DFT results

We ran transition-state theory on PBEsol with r2SCAN+rVV10's prefactor on a single Cu adatom on one layer of pseudomorphic Ru on Ir(111) (remark: not checked against measurements; the added element's arrangement is assumed) and found that its hopping rate per path in the easiest direction at 25 °C is 7.9e+09 s⁻¹, its hopping rate per path in the easiest direction at 100 °C is 2.5e+10 s⁻¹ and its hopping rate per path in the easiest direction at 250 °C is 9e+10 s⁻¹.

When a free-standing (-111) slab of monoclinic (P21/c) HfO2 with 5 cation layers (at +3% biaxial strain, bare) is calculated with r2SCAN+rVV10 (remark: the same calculation in HSE06 missed its lab check; the k-mesh can miss a band edge), the bulk-referenced ionization potential (average of the two surfaces) is 7.10 eV.

When the etch step (*Ge)GeCl3 + Cl(g) → *Ge• + GeCl4(g) (Cl• breaking the last Ge-Ge back bond; once the site has reacted with 2 Cl2) on Cl-terminated Ge(100)-(2×1), one Cl per dimer atom (1.28 nm² cell) is calculated with transition-state theory on HSE06-D3(BJ)//r2SCAN+rVV10 with a ωB97M-V cluster correction (remark: r2SCAN+rVV10 missed its lab check on barriers; includes the strain of a crowded layer; semilocal DFT tends to lower or remove radicals' barriers; without the halogen atom's spin-orbit coupling), the log10 of the pseudo-first-order rate constant in s⁻¹ per free site, from the gas at 1 Torr and 25 °C is -0.7, the log10 of the pseudo-first-order rate constant in s⁻¹ per free site, from the gas at 1 Torr and 250 °C is 1.4 and the log10 of the pseudo-first-order rate constant in s⁻¹ per free site, from the gas at 1 Torr and 600 °C is 2.5.

When the (110) surface of Mo5Si3 (I4/mcm) (outer planes as cut: Mo2/Si/Mo2/Mo2Si2 at depths of 0.0/0.1/1.0/2.4 Å, axes: 9.7 × 9.7 × 4.9 Å) is calculated with RPBE//rev-vdW-DF2 (remark: not checked against measurements), the vacuum work function is 4.31 eV.

We ran r2SCAN-D4//ωB97X-D3(BJ) on the loss of Cl⁻ from TiH3Cl on gas-phase electron attachment to leave neutral TiH3 (remark: not checked against measurements) and found that its thermodynamic energy threshold E_thr at 0 K is 1.12 eV.

We ran rev-vdW-DF2 on the decomposition of adsorbed SiH2N(C(CH3)(NCH(CH3)2))(CH(CH3)2) to adsorbed SiHN(C(CH3)(NCH(CH3)2))(CH(CH3)2) and adsorbed H on Cu(111) (remark: not checked against measurements) and found that its reaction energy at infinite separation of the adsorbed species is 0.17 eV.

We ran r2SCAN+rVV10 on the reaction F* + RuO4 → RuO4F* (bound by one of its O in the place of that F) on F-terminated amorphous SiO2 (4.1 F nm⁻²) (1.45 nm² cell) (remark: this method missed its lab check on barriers; one patch of a glass that a learned potential made; the saddle may be that of another motion; the slab has a lower form) and found that its ETS − EIS, with the adsorbed state as initial state (IS) is 1.51 eV and its transition-state energy relative to the separated reactants is 0.99 eV.

When a 6-atom Ta cluster on bare α-Al2O3(0001) (lowest form found, unreacted with the surface) is calculated with rev-vdW-DF2 (remark: the same calculation in r2SCAN+rVV10 missed its lab check), the energy per atom to break the cluster up completely into isolated adatoms on the surface is 2.32 eV, the dissociation energy for loss of one atom as an isolated adatom is 2.69 eV, the excess energy per atom relative to the bulk metal is 2.18 eV, the Eb/n relative to isolated gas-phase atoms (positive = bound) is 6.07 eV, the energy to split into supported clusters of 4 and 2 atoms is 3.80 eV and the energy to split into supported clusters of 3 and 3 atoms is 3.71 eV.

When one Rh adatom on pseudomorphic 2 ML Rh/Ru(0001) is calculated with transition-state theory on RPBE with PBEsol's prefactor (remark: not checked against measurements; the program warned about an electronic state; functionals disagree on its spin; the added element's arrangement is assumed), the hopping rate per path in the easiest direction at 25 °C is 1.6e+08 s⁻¹, the hopping rate per path in the easiest direction at 100 °C is 1.1e+09 s⁻¹, the hopping rate per path in the easiest direction at 250 °C is 1.1e+10 s⁻¹ and the hopping rate per path in the easiest direction at 400 °C is 3.7e+10 s⁻¹.

When a Si atom (bonded to 4 I, and to Al of the surface) of intact adsorbed SiI4 on bare RuAl(110) (coverage 1.00 per nm²) is calculated with PBEsol ΔSCF on r2SCAN+rVV10 geometries (remark: not checked against measurements; at best metastable, as a reacted form is lower), the Si 2p3/2 binding energy shift relative to Si bonded to 4 I in gas-phase SiI4, with the work function of the adsorbate-free surface added is -3.41 eV.

When oxygen vacancy in 4:1:1 amorphous In-Ga-Zn oxide (In:Ga:Zn cation ratio) (Fermi level at the conduction band minimum, against ½O2) is calculated with DFT (r2SCAN) (remark: a learned potential made the glass; not checked against measurements), the σ(E_f,min + Em,LR) over samples, q = +2 is 0.29 eV.

We ran r2SCAN+rVV10 on wurtzite AlN with Mg on 12.5% of the cation sites and Mo on 4.17% of the cation sites (stress-free, one quasi-random Al40Mg6Mo2N48 cell, single domain) (remark: this method missed its lab check) and found that its d33 is 8.7 pm/V, its d31 is -3.2 pm/V, its d15 is -2.5 pm/V and its substrate-clamped piezoelectric response d33,f along c is 6.36 pm/V.

We ran r2SCAN+rVV10 on a 5-atom Ni cluster on bare AlN(10-10) (lowest form found, unreacted with the surface) (remark: this method missed its lab check) and found that its energy per atom to break the cluster up completely into isolated adatoms on the surface is 0.88 eV, its dissociation energy for loss of one atom as an isolated adatom is 1.44 eV, its excess energy per atom relative to the bulk metal is 1.13 eV, its Eb/n relative to isolated gas-phase atoms (positive = bound) is 3.72 eV and its energy to split into supported clusters of 3 and 2 atoms is 1.08 eV.

When interstitial bromine (Br(i)) in Mo (No. 229) (under 1 bar of Br2, if no compound forms) is calculated with r2SCAN+rVV10 on rescaled r2SCAN geometries (remark: not checked against measurements; the small cell strains the interstitial, raising its energy), the log10 of the bromine solubility (atoms per host atom) at 100 °C is -120.0, the log10 of the bromine solubility (atoms per host atom) at 400 °C is -68.3 and the log10 of the bromine solubility (atoms per host atom) at 800 °C is -44.2.

We ran DFT (r2SCAN) on an In atom (bonded to 5 O; 2.65 Å from the defect) at interstitial H (charge -1; as a hydroxyl; nearest metals Zn at 2.4 Å, Ga at 2.5 Å, In at 2.6 Å, In at 2.7 Å and Zn at 3.0 Å) in amorphous InGaZnO4 (cooled at 3 K/ps) (remark: such values missed their lab check, which had only other elements; a learned potential made the glass; it may ionize in a larger cell; metals trap two of the electrons, and in HSE06 such forms are almost never as stable as charge +1; includes a lasting rearrangement of the glass; the sign means little, as η is near 1) and found that its QCC C_Q for In-115 is -209 MHz and its ηQ is 0.97.

We ran RPBE//rev-vdW-DF2 on the reaction MoO(NH3)Cl4* → MoO(NH2)Cl4* + H* on Mo/N-terminated β-Mo2N(001) (remark: this method puts whole depositions too far uphill) and found that its reaction energy at infinite separation of the adsorbed species is 0.68 eV.